Simulation summary

HISS run on Li2RaPbSe4 [I-42m], lattice parameters set to Li2RaGeSe4 values finished: theoretical energy gap = 2.05 eV
LAK run on Nb2VMn3Al6 [Imm2] finished: electron effective mass = 0.58 m₀
BEEF-vdW run on SrYGa [I4/mmm] finished: volume per atom = 32.4 Å³ per atom
HSE06 run on SrCaAu2Zn2 [P-3m1] finished: volume per atom = 24.1 Å³ per atom
HSE06 run on magnesium germanium arsenide (MgGeAs2) [I-42d] finished: volume per atom = 24.7 Å³ per atom
MACE-MPA-0 (machine-learned potential) run on NiAgSn8 [C222] finished: E_form = -0.04 eV per atom
optB88-vdW run on InAl2P3 [Cc] finished: volume per atom = 22.6 Å³ per atom
r2SCAN0+SOC run on HP-bismuth oxide [P31c], ε_biax = +0.8% in the (0001) plane finished: theoretical energy gap = 3.72 eV [experiment: Bi2O3 (phase not stated): band gap = 2.8 eV (n-type electrode)]
r2SCAN+D3(BJ)-ATM run on MgLa2HfO6 [C2/m] finished: low-frequency dielectric constant = 31.1
HSE06 run on lithium oxide (Li2O) [P42/mnm], ε_biax = +2% in the (001) plane finished: theoretical energy gap = 4.88 eV [experiment: unstrained Li2O (Fm-3m): band gap = 8.0 eV (single crystal)]
SOGGA run on Ag2Ga2Se3Te [C2] finished: E_form = -0.32 eV per atom
TM run on Sc6AlSnC2 [Fm-3m] finished: volume per atom = 18.2 Å³ per atom